DFT results

[r²SCAN molecular dynamics] rearranged amorphous Si3N4 with F and NH, recoil ejection of N from the surface, N atom 1.35 Å below the topmost atom, with 3 N-Si bonds to the surface, 11.16 eV recoil along the outward surface normal, 1.16 nm² cell, 0 K, single trajectory (remark: a learned potential made the glass): magnetic moment within the N's atomic spheres (at 4.48 fs) = 0.00 μB, magnetic moment within the N's atomic spheres (at 9.86 fs) = 0.00 μB, magnetic moment within the N's atomic spheres (at 17.83 fs) = 1.32 μB, magnetic moment within the N's atomic spheres (at 28.33 fs) = 1.65 μB, magnetic moment within the N's atomic spheres (at 44.83 fs) = 1.84 μB
[r²SCAN molecular dynamics] uncovered AlN(10-10) substrate, recoil ejection of N from the surface, kick 25° from the outward normal at a random open azimuth to the N atom, which has 3 N-Al bonds to the surface and is outermost, 0.93 nm² cell at 0 K, one trajectory after a recoil of 10.47 eV: magnetic moment within the N's atomic spheres (at 5.4 fs) = 0.00 μB, magnetic moment within the N's atomic spheres (at 10.84 fs) = 0.00 μB, magnetic moment within the N's atomic spheres (at 18.17 fs) = 1.21 μB, magnetic moment within the N's atomic spheres (at 27.54 fs) = 1.48 μB, magnetic moment within the N's atomic spheres (at 38.91 fs) = 1.68 μB, magnetic moment within the N's atomic spheres (at 54.6 fs) = 1.82 μB